First-principles data

Compound, Symmetry, Theory, Bulk modulus B0 [GPa]
Li16V3S11, R-3m, r2SCAN+rVV10, 55
tetragonal MgLi6SiAs4, I-42m, DFT-r2SCAN, 43
monoclinic TlGa3B4O12, P2/c, r2SCAN+rVV10, 195
cubic Pd3Sc4Si, Im-3m, DFT-r2SCAN, 115